{"formula": "fluorine-terminated m-HfO2(001) with a bridging F density of 7.6 nm⁻²", "case": "surface Hf atom (bonded to 4 O and 2 F, and to Cl of the adsorbate; 1.0 Å below the adsorbate-free surface's top heavy atom; Hf-O 1.93 to 2.24 Å, Hf-F 2.09 to 2.12 Å, Hf-adsorbate Cl 2.97 Å) beside intact adsorbed AlCl3, at a coverage of 0.95/nm²", "xc": "HSE06 ΔSCF on r²SCAN+rVV10 geometries", "remark": "its lab check passed, but had no case like this; one of several forms of this termination; the surface is metastable, as it has a lower form; its calibration, in a metal, may not carry over; less sure for a transition metal in a compound", "Hf 4f7/2 binding energy (referenced to the vacuum level of the adsorbate-free surface, calibrated to one measured line) [eV]": 22.79}
{"formula": "hydroxylated hexagonal (wurtzite) ZnO(10-10) with terminal OH at 3.0, bridging OH at 3.0 and H2O at 3.0 per nm²", "case": "Hf atom (in C6H18HfN3; bonded to 3 N, and to 2 O of the surface) of the adsorbed product of the step O-H* + Hf(NMe2)4 → O-Hf(NMe2)3* + HNMe2, at a coverage of 0.75/nm²", "xc": "r²SCAN ΔSCF on r²SCAN+rVV10 geometries", "remark": "its lab check passed, but had no case like this; its calibration, in a metal, may not carry over; the product may have lower forms; less sure for a transition metal in a compound", "Hf 4f7/2 binding energy (referenced to the vacuum level of the adsorbate-free surface, calibrated to one measured line) [eV]": 19.91}
{"formula": "diamond(111), with one H on each top C atom", "case": "Hf atom (in Cl3Hf; bonded to 3 Cl, and to C of the surface) of the adsorbed product of the step C-H* + HfCl4 → C-HfCl3* + HCl, coverage 1.14 per nm²", "xc": "PBEsol ΔSCF on r²SCAN+rVV10 geometries", "remark": "its lab check passed, but had no case like this; its calibration, in a metal, may not carry over; the product may have lower forms; less sure, as electrons probably drifted into a level that the hole pulls down; less sure for a transition metal in a compound", "Hf 4f7/2 binding energy (referenced to the vacuum level of the adsorbate-free surface, calibrated to one measured line) [eV]": 21.21}